DFT results

Task: estimate the r2SCAN+rVV10 result for t-KNbO3(001) (space group P4mm) between Ru-terminated RuAl(001) electrodes in short circuit (16 cation planes thick, ending in NbO2 below and KO above, CsCl-type RuAl strained to fit the film, abrupt single-domain model, polarized toward the top interface) (remark: not checked against measurements; the electrode is strained by up to 5.8%; carriers spilled into the film in r2SCAN+rVV10, so barriers and fields reflect a pinned band edge, not the interface).
Answer: normalized out-of-plane polarization P/P_bulk in the middle of the film 71 %